Computed values

HF2⁻-induced rupture of the Si–C bond of SiF3-CH(SiH3)2 (a molecular model of SiC or SiCO) in aqueous media (3 further explicit waters, etchant at 1 mol/L, associative path) was studied in LC-ωPBE-D3(BJ)/SMD//B3LYP-D4 (remark: this method missed its lab check), where its Gibbs free energy of the product complex relative to the separated reactants at 25 °C equals -104.8 kJ mol⁻¹.
Within HSE06 ΔSCF, a Si atom (bonded to 4 C at 1.84 to 1.99 Å; bonded to the added C; 3.2 Å into the 4H-SiC from the interface at the Si face (0001) of 4H-SiC) at interstitial C (charge +2; 4.2 Å into the 4H-SiC from the interface at the Si face (0001) of 4H-SiC) in a stack of SiO2 on the polar faces of 4H-SiC (remark: atoms' shifts narrowly missed their lab check; one small model of the interface; the frozen core made Si's shifts 12% too large in test molecules) is found to have a ΔBE (Si 2p, same atom, with defect minus without) of 1.55 eV.
NH3 adsorbed on Mo(321) was studied in detailed balance with unit sticking on r2SCAN+rVV10//rev-vdW-DF2 (remark: the same calculation in rev-vdW-DF2 missed its lab check on binding energies), where its lg(k_des/s⁻¹) at T = 200 °C equals 2.2, its lg(k_des/s⁻¹) at T = 300 °C equals 4.4 and its lg(k_des/s⁻¹) at T = 400 °C equals 5.9.
Interstitial B (B_i) diffusion in Ti (P6_3/mmc) (in the slowest direction, along [001]) was studied in PBEsol + harmonic transition-state theory on rescaled r2SCAN geometries and vibrations (remark: the same calculation in r2SCAN missed its lab check on diffusivities), where its log₁₀ D (D in m²/s) at 100 °C equals -22.1, its log₁₀ D (D in m²/s) at 400 °C equals -14.7, its log₁₀ D (D in m²/s) at 800 °C equals -11.3, its effective activation energy of diffusivity, −kB d(ln D)/d(1/T), at 400 °C equals 1.23 eV and its log10 D0 (D0 in m²/s, T = 400 °C) equals -5.5.
Within PBE0-D3(BJ), the gas-phase reaction AlH2(OiPr) → AlH(OiPr) + H is found to have an Al-H bond length to the leaving ligand in the reactant of 1.584 Å, a total bond order to the leaving ligand (Wiberg-Mayer analysis) of 0.89, a relaxed force constant (1/compliance constant) of the scissile bond of 211 N/m, a net Bader charge on the leaving group in the reactant of -0.74 e and a ΔE_elec for dissociation into unrelaxed fragments of 348 kJ mol⁻¹.
Within HSE06 on r2SCAN geometries, a Ga atom (bonded to 4 O at 1.78 to 2.01 Å) in amorphous InGaZnO4 (cooled at 270 K/ps) (defect-free, quenched sample 1) (remark: such values missed their lab check; a learned potential made the glass) is found to have a ⁷¹Ga C_Q of 37.1 MHz.
Within r2SCAN-D4//ωB97X-D3(BJ), ion-pair production in the gas phase (e + Si(OH)4 → Si(OH)3⁺ + OH⁻ + e) (remark: not checked against measurements) is found to have a thermodynamic threshold energy at 0 K of 10.84 eV.
Within B3LYP-D4/C-PCM, the fourth transition state in the aqueous cleavage of the Si-Si bond of SiH2-SiH2 in the ring SiH2(SiH2)4 (a cluster model of amorphous silicon) by F⁻ (3 further explicit waters, etchant at 1 mol/L, associative path; at this point: H transfer) is found to have a Si–Si distance to the leaving group of 4.209 Å and a modulus of the imaginary frequency ωi of 947 cm-1.